Computed values

| compound | symmetry | case | lab value | theory | remark | result |
|---|---|---|---|---|---|---|
| orthorhombic Fe3Ru3ZrHf2Si3 | Imm2 | - | - | HSE | - | calculated bandgap 1.59 eV |
| A15 SnV3 | - | (001)-plane biaxial strain: +1% | - | HSE12 | without LO-TO splitting | ω_max(Γ) 290 cm-1 |
| SrInP | P3m1 | - | - | r²SCAN | - | formation energy from the elements -0.83 eV per atom |
| orthorhombic TiNbHf2N2 | Amm2 | - | - | OFR2 | - | formation energy from the elements -1.34 eV per atom |
| rhombohedral potassium niobium oxide | R3m | +2.4% (11-20) biaxial strain, out-of-plane dimension fixed | - | DD-PBE0 | - | calculated bandgap 4.25 eV |
| TiNiPd2 | P4/mmm | at 9 GPa | - | optB86b-vdW | - | cell volume per atom 13.1 Å³ per atom |
| tetragonal MnRb2I4 | I4/mmm | -2.25% (001) biaxial strain, out-of-plane dimension fixed | - | r²SCAN+rVV10 | - | total magnetic moment per atom 0.00 Bohr magnetons per atom |
| CuAu-I Ga0.5Al0.5As | - | - | - | PET-MAD-S 1.6 (machine-learned potential) | - | cell volume per atom 22.9 Å³ per atom |
| trigonal AlBP2 | P3m1 | +1.5% axial strain along [1-100] at fixed cross-section | - | GGA-PBEsol | - | strain-induced change in total energy 2.115 meV/atom; σ_uniaxial (tensile > 0) 2.890 GPa |
| L21 InPd2Mn | - | (001)-plane biaxial strain: +0.75% | unstrained InPd2Mn (cubic, Fm-3m): ordered moment 4.3 μB (for Mn, 4.2 K) | GGA-PBEsol | - | D(E) averaged from about 0.2 eV below to about 0.2 eV above EF 0.478 states/eV per atom; average vF 6.941 10⁵ m/s; spin polarization P close to the Fermi level -22.64 %; maximum local spin moment 3.959 μ_B; strain-induced change in total energy 0.335 meV/atom; mean in-plane stress σ∥ (positive = tensile) 0.259 GPa |
| rhombohedral AlZr2C | R-3m | - | - | r²SCAN | - | basal-plane ρλ 14.20 10⁻¹⁶ Ω m²; out-of-plane (c-axis) ρλ product 57.59 10⁻¹⁶ Ω m² |
| AlSe | R3m | - | - | SOGGA11-X | - | calculated lowest direct band-gap energy E_dir 4.710 eV |